DFT results

the study of adsorption in HSE06+D4 (starting from r2SCAN+rVV10's structures) run on Ba₃Sr₂Sn₄O₁₃ (Cmcm), (100)-oriented surface finished: adsorption energy of CO by HSE06+D4 = -0.63 eV
the study of adsorption in HSE06+D4 (starting from r2SCAN's structures) run on Na3CuNb4O12 (P-1), (001) surface finished: adsorption energy of CO by HSE06+D4 = -1.01 eV, adsorption energy of H2O by HSE06+D4 = -0.57 eV, adsorption energy of CO less that of H2O by HSE06+D4 = -0.44 eV
the study of adsorption in HSE06+D4 (starting from r2SCAN+rVV10's structures) run on AgBi₂O₂(PO₄) (P2₁), (10-1)-oriented surface, slab: large finished: adsorption energy of CO by HSE06+D4 = -0.84 eV
the study of adsorption in HSE06+D4 (starting from r2SCAN's structures) run on CoScCrO₄ (P4₁22), (001)-oriented surface, slab: large finished: adsorption energy of CO by HSE06+D4 = -0.80 eV
the study of adsorption in HSE06+D4 (starting from r2SCAN's structures) run on BaThAs₂ (R-3m), (10-14)-oriented surface, slab: large finished: adsorption energy of CO by HSE06+D4 = -0.63 eV
the study of adsorption in HSE06+D4 (starting from r2SCAN+rVV10's structures) run on CuInTiS₄ (P4₁22), (110)-oriented surface, slab: large finished: adsorption energy of CO by HSE06+D4 = -0.62 eV
the study of adsorption in HSE06+D4 (starting from r2SCAN's structures) run on AgBi₂TaO₄(TeO₃)₂ (P-1), (110)-oriented surface, slab: large finished: adsorption energy of CO by HSE06+D4 = -0.50 eV
the study of adsorption in HSE06+D4 (starting from r2SCAN+rVV10's structures) run on HgSc₂S₄ (Fd-3m), (111)-oriented surface, slab: large finished: adsorption energy of CO by HSE06+D4 = -0.75 eV
the study of adsorption in HSE06+D4 (starting from r2SCAN's structures) run on Cs2NiAs2 (Cmcm), (010) surface, slab: large finished: adsorption energy of CO by HSE06+D4 = -0.50 eV
the study of adsorption in HSE06+D4 (starting from r2SCAN's structures) run on Co₄Sc₃Cr₂V₃O₁₆ (P2), (10-1)-oriented surface, slab: large (remark: on one of two sides that nearly tie) finished: adsorption energy of CO by HSE06+D4 = -1.07 eV
the study of adsorption in HSE06+D4 (starting from r2SCAN's structures) run on V8Ge5C4 (P-6m2), (0001) surface finished: adsorption energy of CO by HSE06+D4 = -0.71 eV
the study of adsorption in HSE06+D4 (starting from r2SCAN+rVV10's structures) run on Li₂PaCl₆ (P-31c), (0001)-oriented surface, slab: large finished: adsorption energy of CO by HSE06+D4 = -0.17 eV